Calculated properties

Crystal  System  Method  Remark  Result
clean MgO(100) surface  C atom (bonded to 2 H, N and C; one of 4 alike) of intact adsorbed Hf(NEtMe)4, at a coverage of 0.71/nm²  PBEsol ΔSCF on r2SCAN+rVV10 geometries  not checked against measurements  C 1s BE shift from C with 2 H, N and C as bonded neighbors in TEMAH vapor -0.74 eV
N on O's site near the interface of amorphous SiO2 on amorphous InGaZnO4  0.3 Å into the amorphous SiO2 from interface 1, at a site bonded to 1 In + 1 Si + 1 Zn  HSE06  one site in one model; its depth differs with its charge  total spin magnetic moment (q = +4) 1 μB; shortest bond distance from the N atom, to a neighbouring O, charge state +4 1.320 Å; q_IAO(N), charge state +4 0.01 e; maximum on-site spin moment from Hirshfeld partitioning, on N, charge state +4 0.58 μB
zinc-blende GaP  defect pair of the P vacancy and a Zn-on-Ga substitution (V_{P}–Zn_{Ga}), charge +1, spin 1/2, about C3v symmetry, nucleus: Zn with 3 P at 2.30 Å, part of the defect, 4.32 Å from the atom with the most spin  DD-PBE0 on HSE06 geometries  this charge is never the stable one; the isotropic part lacks core polarization  isotropic part of the zinc-67 hyperfine coupling 2.51 MHz; ⁶⁷Zn anisotropic hyperfine constant b (A∥ = a + 2b) 1.14 MHz
hexagonal GaN  defect pair of Be in an interstitial position and an Al-on-Ga substitution (Be_{i}–Al_{Ga}), charge +2, atom: N with 1 Be at 1.67 Å, 1 Al at 1.95 Å and 3 Ga at 2.05 to 2.12 Å, 1.7 Å from the defect  PBEsol ΔSCF on r2SCAN geometries  such values missed their lab check  N 1s XPS chemical shift relative to the defect-free host 1.28 eV